First-principles data

MnSnS4 (P2/m) was studied in hybrid DFT (HSE06), where its net spin moment equals 0.50 μB/atom.

HNiOCl (P63mc) was studied in DFT (LDA), where its net spin moment equals 0.50 μB/atom.

A (10-11)-oriented film of Mn3Sn2 (thickness ≈ 9 Å, Ga substituted for the outermost Sn) was studied in DFT (r2SCAN) (remark: doubtful: the result may owe much to the strain of another method's geometry), where its net spin moment equals 1.69 μB/atom.

Within DFT-PBEsol, a (110)-oriented film of Rb2MnCu2Te4 (thickness t ≈ 8 Å (ordered-cell indices), S substitution at the outermost Te sites) is found to have a net spin moment of 0.33 μB/atom.

Re2Pd5Cu (I4/mmm) was studied in DFT-PBEsol (remark: doubtful), where its net spin moment equals 0.19 μB/atom.

MnFe2Pt2Ni (P4/mmm) was studied in DFT (r2SCAN) (remark: not the ground state), where its net spin moment equals 1.90 μB/atom.

The (010) surface of Co5NiGa6 (Cmmm) (6.0 Å film) was studied in WC, where its net spin moment equals 0.00 μB/atom.

Within DFT (LDA), the (110) surface of HfVAu4 (P4/mmm) (9.8 Å film) is found to have a net spin moment of 0.27 μB/atom.

Within HISS, ordered Mn3Ge0.5Sn0.25Si0.25 (Fm-3) is found to have a net spin moment of 3.05 μB/atom.

a (001)-oriented perovskite CaCrO3 surface (5.2 Å slab) was studied in DFT (r2SCAN) (remark: not the ground state), where its net spin moment equals 0.40 μB/atom.

Within optPBE-vdW, Cs2NiCl5 (I4mm) is found to have a net spin moment of 0.12 μB/atom.

a (110)-oriented Ti3MnPd4 surface (P4/mmm) (4.4 Å slab) was studied in DFT (r2SCAN) (remark: doubtful), where its net spin moment equals 0.02 μB/atom.

Within DFT (r2SCAN), ordered MnGaAl0.75In0.25 (Imm2) is found to have a net spin moment of 0.72 μB/atom.

DyY3Ni2Ge6 (P6/mmm) was studied in DFT-PBEsol, where its net spin moment equals 0.39 μB/atom.

Within AM05, a (10-10)-oriented film of Sc2FeCo3 (thickness t ≈ 8 Å (ordered-cell indices)) is found to have a net spin moment of 0.76 μB/atom.

A (10-10) film of Ti2NiAl3 (about 9 Å thick (on the ordered crystal's own axes), with Si for the outermost Al) was studied in hybrid DFT (HSE06), where its net spin moment equals 0.41 μB/atom.